Calculated properties

At the MACE-MPA-0 (machine-learned potential) level, FePt₃Ni₁₂ in P4/mmm, No. 123 shows a mean atomic volume of 12.0 Å³ per atom.
According to PBEsol+SOC, fluorite AmO₂ ((001)-plane biaxial strain: +0.75%) (remark: doubtful) has a theoretical energy gap of 0.00 eV.
At the HSE06 level, Pt8Li in I4/mmm shows a theoretical energy gap of 0.00 eV.
According to TPSS, RuCoNiAl3 in P-3m1 (P-3m1 order with 100% unlike pairs) has an electronic DOS in a window of about ±0.4 eV centered on the Fermi energy of 0.423 states/eV per atom.
At the r2SCAN level, Nb₅CN₄ in R3̄m, No. 166 (at p = 15 GPa) shows an electronic DOS in a window of about ±0.2 eV centered on the Fermi energy of 0.389 states/eV per atom.
At the PBEsol+DMFT level, FePtNi₃ in Cmcm, No. 63 shows a largest local d moment surviving at long times in the paramagnet of 2.562 μ_B and a maximum equal-time d-shell moment of 2.780 μ_B.
At the PET-OMAD-S (machine-learned potential) level, Ca₂TiSnPN₃ in Pm, No. 6 ((001)-plane biaxial strain: -2.4%) shows a mean atomic volume of 14.2 Å³ per atom.
At the LDA level, IrCoCu2Al6 in P3m1 (+2.25% shear strain between [0001] and [1-100]) shows an electronic DOS in a window of about ±0.2 eV centered on the Fermi energy of 0.257 states/eV per atom.
According to rev-vdW-DF2, GaB₄N₂P₃ in R3m, No. 160 has an electronic DOS in a window of about ±0.2 eV centered on the Fermi energy of 0.136 states/eV per atom.
At the HSE06 level, Y₄Ir₇Pb₆ in Im3̄m, No. 229 (+1% [001] uniaxial strain) shows a theoretical energy gap of 0.00 eV.
At the PBEsol+DMFT level, ZrVCu2Ge4 in P4mm shows a largest local d moment surviving at long times in the paramagnet of 0.240 μ_B, a maximum equal-time d-shell moment of 1.916 μ_B and a mass enhancement factor of 1.180.
According to PBEsol, Sb₄MnSe₈ in R3̄m, No. 166 has a mean atomic volume of 24.9 Å³ per atom.
At the rVV10 level, NaLiTa₂S₄ in P3̄m1, No. 164 shows a lowest zone-center optical phonon frequency (negative if imaginary) of 43.68 cm^-1.
According to r2SCAN, Pt₂Ir₃Al₅ in P4/mmm, No. 123 has a mean atomic volume of 13.9 Å³ per atom.
At the PBEsol level, Cd₃PbSe₂Te₂ in Fmm2, No. 42 shows a theoretical energy gap of 1.06 eV.
According to DD-RSH-CAM, Cs2HfF4Cl2 in C2/m has a theoretical minimum direct energy gap of 9.928 eV.
According to M05, PbHg3SSe3 in P3m1 (remark: doubtful) has a theoretical minimum direct energy gap of 1.942 eV.
According to BLYP, MgTaAg₆ in P4/mmm, No. 123 has a formation energy from the elements of 0.19 eV/atom.
At the HSEsol level, HfTi₂Cr₂N₅ in R3m, No. 160 (ordered R3m structure with 20% unlike-atom pairs) shows a total magnetic moment per atom of 0.53 μ_B/atom.
According to PBEsol, YCoAl₂ in Cmcm, No. 63 has a mean atomic volume of 17.2 Å³ per atom.
According to PET-OMat-S (machine-learned potential), SiPtGe in Pnma, No. 62 (remark: doubtful: it relaxed to a cell whose proportions differ from the given one's by over 8%; without LO-TO splitting) has a highest-frequency Γ mode without LO–TO splitting of 408 cm^-1.
According to r2SCAN, Y₂Pt₃Pd₃ in Pmmm, No. 47 ((001)-plane biaxial strain: +1%) has a unit-cell parameter a of 4.102 Å, a length of lattice vector b of 4.136 Å, a lattice parameter c of 8.185 Å, a ρ_calc of 12.94 g/cc, a mean nearest-neighbour distance of 2.896 Å and a shortest Pd–X distance (X in the first shell) of 2.892 Å.
According to AM05, AlYCu2 in Fm-3m has an electronic DOS in a window of about ±0.2 eV centered on the Fermi energy of 0.375 states/eV per atom and a mean Fermi velocity ⟨vF⟩ of 6.151 10⁵ m/s.
According to TASK, CO₂ in Pbcn, No. 60 (remark: doubtful) has an effective mass of electrons of 3.89 m0.